Simulation summary

- Mg2NSr6 (Fm-3m), neutral Sr_i, relative to the pure elements, supercell of 36 atoms: OFR2 (remark: doubtful: it includes the strain energy of another functional's geometry) formation enthalpy 2.02 eV
- Pt5PdCu4 (P4/mmm): EAM (force field) elastic tensor component C44 83.58 GPa, Hill-averaged Poisson ratio 0.377, polycrystalline longitudinal sound velocity 4.089 km/s, aggregate shear-wave velocity VS 1.817 km/s, elastic Debye temperature θD 258.3 K
- CaIn2O6Ti (R3), Hg_In (site 2 of 2), substitution level 1/14: r²SCAN a-axis lattice constant 5.453 Å, lattice constant c 14.59 Å, mean dopant–neighbour distance over the 6 closest atoms 2.318 Å, change in average atomic volume 0.588 %
- Au3CuGa4Sr2 (C222), neutral Cu_i, relative to the pure elements, supercell of 30 atoms: r2SCAN+SOC (remark: doubtful: it includes the strain energy of another functional's geometry) formation enthalpy 0.98 eV
- Mo5Ta (P-3m1), (10-10) surface plane, film thickness 15.5 Å: r²SCAN E_vac − EF 4.04 eV
- Ge4Si7C (R3), neutral Si vacancy (site 3 of 5), 24-atom cell: r²SCAN average displacement of first-nearest-neighbor atoms away from the defect site -0.351 Å, largest displacement magnitude among host-lattice atoms 0.441 Å
- Ag2Au3In (Pmmn): PBEsol bulk modulus B0 135 GPa
- Ta3W3S6SbTe5 (Cm), middle pair: rVV10 (remark: doubtful: the cells may differ in a second way, such as a distortion that only some of them made, so their differences needn't come from the stated change) pairwise interaction energy ΔE_int (positive = repulsive) -0.624 eV
- Ga3NiRu2Zr3 (P-62m): optPBE-vdW density of states N(E) averaged over approximately EF ± 0.2 eV 0.660 states/eV per atom
- Cu2Ni3Pd3Pt4 (I4/mmm): r²SCAN (remark: doubtful: the result may have an error that comes from the set-up or the analysis) frequency of the highest optical mode at Γ in the computed cell 286.6 1/cm
- BaIn2PdPt (P4/nmm), (100) surface plane, film thickness 4.7 Å: MS0 calculated band gap 0.00 eV
- Hf3RhS6 (R-3): PBEsol E_form -1.43 eV per atom
- Mg2S2Te3Zn3 (Cm), neutral V_Zn (site 2 of 3), relative to the pure elements, supercell of 30 atoms: r²SCAN formation enthalpy 2.85 eV
- CIn2La6O (Fm-3m), P_C, substitution level 1/4: PBEsol density of states N(E) averaged over approximately EF ± 0.4 eV 0.603 states/eV per atom
- BaLaSi2Zn2 (P-3m1), (11-20) surface plane, film thickness 8.5 Å: HSE06 (remark: doubtful: it includes the strain energy of another functional's geometry) surface energy σ 1.04 J m⁻²
- Sc2HfSiO7 (Cm): WC (remark: doubtful: it includes the strain energy of another functional's geometry) E_form -3.35 eV per atom